DFT results

When TaLaSr₂O₆ (C2/m, monoclinic) is calculated with PBEsol, the electron effective mass is 0.76 electron masses. When C₈H₇NS₂ (P2₁, monoclinic) is calculated with r2SCAN+D4 (remark: doubtful), the electron effective mass is 4.20 electron masses. When KAg2PCl6 (R3) (+1% biaxial strain in the (0001) plane) is calculated with PBEsol, the electron effective mass is 1.20 electron masses. When Ba4Hg2AsP3 (P1) (P1 order with 44% unlike pairs) is calculated with PBEsol (remark: doubtful: it relaxed to a cell whose proportions differ from the given one's by over 8%), the electron effective mass is 0.14 electron masses.